Simulation summary

Crystal & Space group & Case & Functional & Remark & Result \\
\hline
initially bare Mo(100), after adsorbing 15.2 S per nm² & - & reaction H2S(g) → S(surface) + H2(g), 0.79 nm² cell & rev-vdW-DF2//r2SCAN+rVV10 & r2SCAN+rVV10 missed its lab check; a rebuilt layer, which a real surface needn't reach; r2SCAN+rVV10's magnetism here may be an artefact & mean reaction energy (from zero up to this coverage) -2.13 eV \\
cyclo[C(CH3)N(CH3)SiHN(CH3)]* + * → cyclo[C(CH3)N(CH3)SiN(CH3)]* + H* over Ir(111) & - & - & RPBE//rev-vdW-DF2 & - & activation barrier from the adsorbed reactant 1.17 eV \\
OH-terminated amorphous HfO2 (6.7 OH nm⁻²) & - & bis(cyclopentadienyl)dimethylhafnium adsorbed on a full inhibitor layer of acetic acid (bound by AcOH + OH* → C2H3O2* + H2O; 6.7 per nm²), 1.19 nm² cell, gas at 10 Pa & transition-state theory on ωB97M-V//r2SCAN+rVV10 & not checked against measurements; one patch of a glass that a learned potential made; with estimated vibrations & log10 of the equilibrium fractional coverage by the intact molecule, ignoring reactions (250 °C) -5.7 \\
interstitial hydrogen near the interface between amorphous HfO2 and the underlying amorphous InGaZn4O7 & - & 4.7 Å into the amorphous HfO2 from interface 1, bonded to 1 O at charge +1, bonded to 3 Hf at charge -1 & HSE & one site in one model & net spin moment (charge state -1) 0.00 μB; length of the H atom's shortest bond, to Hf (charge state -1) 1.972 Å; intrinsic atomic orbital (IAO) charge of the H atom (charge state -1) -0.31 e \\
the gas-phase dissociative electron attachment e⁻ + CHF2CHF2 → CHF2CHF⁻ (as loosely held pieces) + F & - & parent molecule: 1,1,2,2-tetrafluoroethane & PBE0-D3(BJ)//ωB97X-D3(BJ) & not checked against measurements & thermochemical threshold energy at 0 K 3.24 eV \\
hydroxyl-covered (0001) face of alpha-Al2O3 with 15.3 bridged OH groups/nm² & - & band of the O-H stretch of OH bonded to two Al (the higher in wavenumber of 2 such; one mode per cell) at the reacting site before the step O-H* + SiH3(NSi2H6) → O-SiH3* + disilazane, 1.4 nm² cell & GGA-PBEsol & not checked against measurements; rough, from few k-points & infrared intensity (per cell, summed over both in-plane directions) 5.1 km/mol \\
clean (0001) surface of ruthenium & - & reaction MoO2Cl2 → MoO2Cl* + Cl* at a full inhibitor layer of butylphosphonic acid (bound by BuPO3H2 → PC4H10O3* + ½ H2; 5.7 per nm²), less one molecule per cell,, 1.57 nm² cell, gas at 10 Pa & transition-state theory on r2SCAN+rVV10 & not checked against measurements; from a constrained structure, not a true saddle; the reference layer relaxed to a lower form; with estimated vibrations & Arrhenius activation energy of the reaction from the adsorbed state (400 °C) 0.36 eV; log10 of the prefactor of the reaction from the adsorbed state in s⁻¹ (400 °C) 13.2; log10 of the rate constant of the reaction from the adsorbed state in s⁻¹ (400 °C) 10.6; log10 of the reverse rate constant in s⁻¹ (400 °C) 13.1; log10 of the forward rate per site in s⁻¹, ignoring the reverse reaction (400 °C) 4.2 \\
zinc-blende Si0.5Ge0.5 & - & Ir_{Si} center, an ordered alloy, in its lowest form at each charge & HSE & not checked against measurements & isotropic principal value of the elastic dipole (positive if it expands the crystal) (charge +1, Fermi level at the valence band top) -0.2 eV \\
non-crystalline InGaZnO4 formed by cooling at 270 kelvin per picosecond & - & In atom (bonded to 5 O; 3.94 Å from the defect) at interstitial H (charge +1; as a hydroxyl; nearest metals Ga at 2.4 Å, Ga at 2.6 Å, In at 2.7 Å, In at 2.8 Å and Ga at 2.9 Å) & r²SCAN & not checked against measurements; a learned potential made the glass; without the cell's charged background, about 0.2 eV higher per unit of positive charge; with the core hole its sign may differ & initial-state In 1s binding-energy shift (relative to its element's mean in the defect-free film) -0.07 eV; initial-state In 1s binding-energy shift (relative to the same atom without the defect) 0.02 eV \\
the reaction AlH(CH3)2F* + RuF4* → Al(CH3)2F* + RuHF4* on Al-terminated RuAl(100) & - & - & optB88-vdW//rev-vdW-DF2 & this method puts whole depositions too far uphill & reaction energy (each species adsorbed separately) 0.55 eV \\
H interstitial at the Σ3 (112)[1-10] symmetric tilt grain boundary in CsCl-type IrAl & - & one solute atom per 0.88 nm² & RPBE & not checked against measurements & Rice-Wang change in the work of separation per solute atom (negative if embrittling) (solute at its most stable site on either fracture surface) -1.23 eV \\
polar orthorhombic (Pca21) HfO2 with Gd on 3.12% of the cation sites and F on 1.56% of the anion sites & - & stress-free, one quasi-random Hf31GdO63F cell & HSE & not checked against measurements & lattice constant a 5.257 Å; lattice constant b 5.047 Å; lattice constant c 5.078 Å \\
clean (110) surface of tungsten & - & tetrakis(tert-butoxo)hafnium adsorbed on a full inhibitor layer of bis(dimethylamino)dimethylsilane (bound by SiMe2(NMe2)2 → SiC4H12N* + C2H6N*; 1.3 per nm²), less one molecule per cell,, 1.48 nm² cell & rev-vdW-DF2//r2SCAN+rVV10 & not checked against measurements; crowded by its periodic images & molecular adsorption energy (negative if bound) -0.59 eV \\
P21/c ZrO2 with 6.25% of the cations replaced by La and 6.25% by Ta & - & clamped to the polar phase's (001) plane at +2% biaxial strain, in its own lowest orientation, one quasi-random Zr28La2Ta2O64 cell & r2SCAN+rVV10 & not checked against measurements & shortest edge of the pseudocubic cell 5.180 Å; middle edge of the pseudocubic cell 5.199 Å; longest edge of the pseudocubic cell 5.396 Å \\
Mo3Pt2N & P4132 & r2SCAN structure & GGA-PBEsol & - & mean Fermi velocity 2.08 ×10⁵ m/s \\
bare Pt(111) & - & ordered monolayer of the thiol C18H38S (R-SH → RS* + ½ H2, R = octadecyl), 3.75 molecules per nm², 1 per cell & optB88-vdW on rev-vdW-DF2 geometries & not checked against measurements & reaction energy per molecule (from the uncoated surface and the gas, negative if favourable) -3.61 eV \\
normal spinel magnesium aluminate & - & Cu_{i} center & r²SCAN & the spin is unsure; a lower state may be missing; this charge state isn't settled & local moment on the Cu atom (charge +3, in its PAW sphere) 0.90 μB; local moment on the Cu atom (charge +2, in its PAW sphere) 0.64 μB \\
rhombohedral-stacked WS2 bilayer in the AbA BcB configuration & - & under a vertical pressure of 2 GPa, sites lettered from the bottom, anions in capitals & HSE06-D3(BJ) on r2SCAN+rVV10 geometries & not checked against measurements & electrostatic potential step (vacuum above minus below) -75.4 mV \\
reaction Al(C2H5)(Cp)* → Al(Cp)* + C2H5* on Al/Ni-terminated NiAl(110) & - & - & rev-vdW-DF2 & this method puts whole depositions too far uphill & reaction energy (each species adsorbed separately) -0.05 eV \\
gas-phase reaction HfI4 + cyclo[NHSiH2NHSiH2] → Hf(cyclo[NSiH2NHSiH2])I3 + HI & - & second reactant: a molecular model of a silazane ring of two Si; surface modeled: silicon nitride & ωB97X-D3(BJ) & - & Hf-N distance (new bond in the first product) 1.96 Å; Hf-N Mayer bond order (new bond in the first product) 1.21; Hirshfeld charge on the Hf in the first product 0.52 e; H-I distance (new bond in the second product) 1.61 Å; H-I Mayer bond order (new bond in the second product) 0.99 \\
reaction Ti(N(CH3)2)3(NH3)(Cp)* → Ti(N(CH3)2)3(NH2)(Cp)* + H* on N/Ti-terminated TiN(100) & - & - & optB88-vdW//rev-vdW-DF2 & this method puts whole depositions too far uphill & reaction energy (each species adsorbed separately) 0.31 eV \\
amorphous Si3N4 with 4.3 NH2 and 4.3 NH per nm² & - & reaction Ru(tmm)(CO)3 → Ru(tmm)(CO)2* + CO (Ru(tmm)(CO)3 = tricarbonyl(trimethylenemethane)ruthenium) at a full inhibitor layer of 2,2,6,6-tetramethyl-3,5-heptanedione (enol) (bound by Hthd + NH2* → C11H19O2* + NH3; 1.7 per nm²), 1.16 nm² cell, gas at 10 Pa & transition-state theory on ωB97M-V//r2SCAN+rVV10 & not checked against measurements; from a constrained structure, not a true saddle; its edge-sharing tetrahedra may be unusually reactive; one patch of a glass that a learned potential made; the final products' energy is unknown; the slab has a lower form; with estimated vibrations & log10 of the net rate per site in s⁻¹, ignoring competing reactions (150 °C) -51.5; log10 of the net rate per site in s⁻¹, ignoring competing reactions (250 °C) -41.7; log10 of the net rate per site in s⁻¹, ignoring competing reactions (350 °C) -35.0 \\
C2H3O2⁻ binding to [Bi(H2O)8]³⁺ in water to give [Bi(C2H3O2)(H2O)6]²⁺ with release of 2 H2O & - & ligand, in any protonation state: acetate & ωB97M-V/SMD//B3LYP-D4 with no outer waters & this method missed its lab check; the method's mean absolute error on like measurements is 8.1 log units & log10 of the binding constant at 25 °C 12.3; standard Gibbs energy of reaction at 25 °C -70.1 kJ/mol \\
vanadium disilicide & P6222, No. 180 & Si_{V} center & PBEsol + dilute-defect thermodynamics & not checked against measurements & effective formation energy at low temperature (stoichiometric crystal) 3.25 eV \\